Calculated properties

At the r2SCANh level, C26H12F6P2S4 (space group P-1) shows a calculated band gap of 1.7 eV.

According to evGW0@r2SCAN, ZrAs2O6F2 (space group P-3m1) (-2.4% uniaxial strain along [0001]) has a calculated smallest direct gap of 7.252 eV.